DFT results

Task: estimate the DFT (r2SCAN) result for Pd2PtCd (No. 65).
Answer: unscreened Drude plasma energy 6.09 eV, lowest unscreened intraband plasma energy over electric-field directions 5.21 eV, negative of the ratio of the real to the imaginary part of the permittivity at 633 nm 0.66, solar absorptance αs (opaque) 30 %, visible transmittance T_vis at a film thickness of 10 nm 27 % and hyperbolic bandwidth 0.00 eV

Q: What does r2SCAN+rVV10 give for Sn3AsTeS (No. 11)?
A: The unscreened Drude plasma energy is 3.51 eV, the lowest unscreened intraband plasma energy over electric-field directions is 0.69 eV, the lowest plasmon energy is 15.04 eV, the solar absorptance αs (opaque) is 47 %, the visible transmittance T_vis at a film thickness of 10 nm is 28 % and the hyperbolic bandwidth is 0.69 eV.